| crystal | case | theory | remark | quadrupole coupling C_Q of ⁷¹Ga [MHz] |
|---|---|---|---|---|
| a-InGaZnO4 model prepared by cooling at 270 K/ps | Ga atom (bonded to 4 O; 3.66 Å from the defect) at an O vacancy holding one H (charge +1; as H on metal; the missing O was bonded to 2 In, 1 Ga and 1 Zn; nearest metals Ga at 1.8 Å, Zn at 2.2 Å, In at 2.6 Å, In at 2.8 Å and Ga at 3.3 Å) | LAK on r2SCAN geometries | such values missed their lab check; a learned potential made the glass; the sign means little, as η is near 1 | -12.9 |